HSE06+D3(BJ) run on LaI₃ (space group Cmcm, orthorhombic), ultrathin sheet, 2 monolayers finished: CBM depth below vacuum = 3.71 eV
MACE-MPA-0 (machine-learned potential) run on ordered CdS₀.₂Te₀.₄Se₀.₄ (space group C2/m, monoclinic) finished: bulk modulus B0 = 45 GPa